Calculated properties

crystal  symmetry  case  functional  remark  result
MgSi2O5  Cmcm, orthorhombic  -  DFT (PBEsol)  -  calculated smallest direct gap 4.866 eV
Al2GeSe  I-42d, tetragonal  fixed Al2GeS cell  r2SCAN meta-GGA  -  calculated band gap 1.38 eV
InMg2N  R-3m, rhombohedral  -  r2SCAN meta-GGA  -  resistivity from phonons at 300 K (in the basal plane) 21.35 μΩ cm; resistivity from phonons at 300 K (along c) 206.9 μΩ cm; electron-phonon coupling constant λ 0.649; electrons' mean free path at 300 K 6.327 nm
Ni2Pd2GeSi  P4mm, tetragonal  -  PET-OMat-S (machine-learned potential)  -  elastic constant C44 56.35 GPa; Poisson's ratio (Hill average) 0.356; longitudinal speed of sound in a polycrystal 5.206 km/s; transverse speed of sound in a polycrystal 2.460 km/s; elastic Debye temperature 347.5 K
AlGa2N2As  P3m1, trigonal  -  r2SCAN meta-GGA  -  energy of formation -0.50 eV/atom
CdPtW  P4/nmm, tetragonal  +1.5% biaxial strain parallel to (001)  r2SCAN meta-GGA  -  calculated band gap 0.00 eV
BiTa2K3O9  P-3m1, trigonal  +0.75% biaxial strain parallel to (0001)  HSE06 hybrid DFT  -  calculated band gap 3.02 eV
InTa7  Fm-3m, cubic  fixed Zr7In cell  r2SCAN meta-GGA  -  calculated band gap 0.00 eV
AuLuO2  P6_3/mmc, hexagonal  -  DFT (PBEsol)  -  bulk modulus 133 GPa
CmCo2  Fd-3m, cubic  in the CmPt2 lattice  DFT (PBEsol)  -  net moment 3.03 μB/atom
Se5S3  P1, triclinic  at a pressure of 8 GPa  DFT-LDA  -  volume 19.7 Å³/atom
MoV4  P-1  -  r2SCAN meta-GGA  -  density of states within about 0.4 eV of the Fermi level 1.289 states/eV per atom
PbHgZn2S4  R3m  -  r2SCAN meta-GGA  -  hole mass (harmonic mean over directions) 0.563 m_e
Zn6CoSr  P4/mmm, tetragonal  -  DFT-LDA  doubtful  volume 16.7 Å³/atom
In2Cu2Sr  I4/mmm, tetragonal  -  r2SCAN meta-GGA  -  resistivity from phonons at 300 K (in the basal plane) 9.670 μΩ cm; resistivity from phonons at 300 K (along c) 15.54 μΩ cm; electron-phonon coupling constant λ 0.361; electrons' mean free path at 300 K 11.00 nm
Ru2HfSi2  I4/mmm, tetragonal  -  DFT (PBEsol)  -  resistivity times mean free path, ρλ (in the basal plane) 15.73 10⁻¹⁶ Ω m²; resistivity times mean free path, ρλ (along c) 10.19 10⁻¹⁶ Ω m²; Poisson's ratio (Hill average) 0.325; longitudinal speed of sound in a polycrystal 5.797 km/s; transverse speed of sound in a polycrystal 2.954 km/s; elastic Debye temperature 398.2 K
CsRb2BiF6  R3  -  SevenNet-l3i5 (machine-learned potential)  -  volume 23.8 Å³/atom
211 MAX phase AlTa2C  -  -  DFT (PBEsol)  without LO-TO splitting  top optical phonon 682 cm-1
CdCa3F8  Pm-3m, cubic  -  HISS+SOC  -  volume 13.4 Å³/atom
BeMgGe2P4  I-4, tetragonal  -  DFT (PBEsol)  doubtful  static permittivity 12.5
Al2RhBa  R-3m, rhombohedral  -  DFT (PBEsol)  -  density of states within about 0.2 eV of the Fermi level 0.758 states/eV per atom; mean Fermi velocity 4.950 10⁵ m/s; shear modulus (Hill average) 30.87 GPa; Young's modulus (Hill average) 79.17 GPa; elastic constant C11 143.1 GPa; elastic constant C12 42.73 GPa
In2Te3  I4_1md, tetragonal  -  PET-OMat-S (machine-learned potential)  without LO-TO splitting  top optical phonon 192 cm-1
ZnIrHfMg  F-43m, cubic  fixed MgTiIrZn cell  HSE06 hybrid DFT  -  lowest optical phonon at the zone centre (negative if imaginary) 130.5 cm⁻¹
Be3CdSTe3  R3m, rhombohedral  -  r2SCAN meta-GGA  -  hole mass (harmonic mean over directions) 0.364 m_e